| formula | space group | functional | remark | result |
|---|---|---|---|---|
| potassium tetrasilicate | #176 | r2SCAN meta-GGA | - | root-mean-square displacement of potassium along the c axis at 298 K 0.113 angstrom; r.m.s. amplitude of thermal vibration of K transverse to the c-axis at T = 298 K 0.117 angstrom; root-mean-square displacement of silicon along the c axis at 298 K 0.062 angstrom; r.m.s. amplitude of thermal vibration of Si transverse to the c-axis at T = 298 K 0.062 angstrom; root-mean-square displacement of oxygen along the c axis at 298 K 0.094 angstrom; r.m.s. amplitude of thermal vibration of O transverse to the c-axis at T = 298 K 0.085 angstrom |
| Sc-Zn compound ScZn12 | #139 | r2SCAN meta-GGA | - | a-axis resistivity at 300 K 13 micro-ohm cm; electrical resistivity along the c axis at 300 K 7.5 micro-ohm cm |
| technetium trioxide fluoride | #14 | r2SCAN+rVV10 | - | E_form -1.61 eV per atom |
| indium aluminum nitride InAl2N3 | #9 | r2SCAN meta-GGA | signs depend on the cell's orientation | r33 (ionic) -0.95 pm/V; r11 (ionic) 0.71 pm/V; r62 (ionic) -0.69 pm/V; r21 (ionic) -0.69 pm/V; r23 (ionic) 0.51 pm/V; r13 (ionic) 0.51 pm/V |
| CrRh2Te4 | C2/m | r2SCAN meta-GGA | - | ω_max 213 cm-1; mean vibrational frequency 135 cm-1; Debye temperature θD from the average phonon frequency 260 K; widest gap in the phonon density of states 8 cm-1; ZPE 25.2 meV/atom; specific heat cv at 298 K 0.219 J g⁻¹ K⁻¹ |
| potassium manganese chloride K2Mn3Cl8 | #12 | r2SCAN+U+rVV10 | - | formation energy relative to the convex hull 25 meV/atom; mass per unit volume 2.52 g cm⁻³ |
| lanthanum yttriate | #74 | r2SCAN meta-GGA | - | Δa/a (%) per 1% ΔV/V 0.39; percentage b-axis strain at 1% volumetric strain 0.48; Δc/c0 in percent at a ΔV/V0 of 1% 0.13 |
| magnesium ruthenium oxide Mg2RuO4 | #91 | r2SCAN meta-GGA | - | specific heat cv at 298 K 0.599 J g⁻¹ K⁻¹ |